We ran DFT (PBEsol) on Cu<sub>2</sub>AlGaSe<sub>4</sub> in No. 82 and found that its calculated band gap is 0.50 eV. Experiment gives CuAl0.5Ga0.5Se2 (alloy) a band gap of 2.21 eV (single crystal, 10 K, from A exciton series, wavelength-modulated reflectivity).